Calculated properties

We ran r²SCAN on strontium pyroniobate [#74] and found that its calculated energy gap is 2.95 eV. Measurements on Sr2Nb2O7 (phase not stated) find a band gap of 3.9 eV (indirect, with tail to 3.4 eV, photoelectrolysis quantum efficiency).
We ran Quantum ESPRESSO (PBE, equivalent core) on the H–Si–Si–NH₂ surface dimer under +1% strain and found that its ΔE_B(Si 2p) of the left atom is 0.20 eV and its Si 2p CLS (right atom) is 0.66 eV.
When a (111)-oriented intermetallic CaYNi₄ surface [#216] is calculated with r²SCAN, the γ_surf is 1.39 J/m².
We ran a learned potential, on slabs that it relaxed and DFT didn't on gadolinium oxyhydroxide [#11] and found that its Wulff-averaged surface energy from slabs optimized by a machine learning interatomic potential without DFT relaxation is 0.72 J/m², its area fraction of the dominant facet family in the Wulff shape (MLIP-relaxed slabs, no DFT relaxation) is 34 %, its equilibrium crystal shape (ECS) flatness (slabs relaxed by ML potential, not DFT) is 1.57, its elongation of the equilibrium crystal shape from slabs relaxed with a machine-learned potential rather than DFT is 1.15 and its Wulff shape sphericity (MLIP-relaxed slabs, no DFT relaxation) is 0.86.